Simulation summary

Within HSE, C(Si)–O(i) in alpha-quartz silicon(IV) oxide (P3221) (charge +1, spin 1/2, about C1 symmetry, nucleus: Si with 4 O at 1.59 to 1.71 Å, 2.44 Å from the atom with the most spin) is found to have a Voronoi atomic spin population ρ of 0.004 electrons, a s-projected spin magnetization within the atom's PAW sphere of -0.001 electrons, a N_p↑ − N_p↓ in the atom's PAW sphere of -0.001 electrons and a d-projected spin magnetization within the atom's PAW sphere of 0.002 electrons.
Within DD-PBE0 on HSE06 geometries, a Fe(i) center in 4H-carborundum (P63mc) (4H polytype, charge +1, spin 3/2, about C3v symmetry, nucleus: Si with 4 C at 1.88 to 1.90 Å, 3.87 Å from the atom with the most spin, mean of 3 alike) is found to have a Voronoi atomic spin population ρ of 0.011 electrons.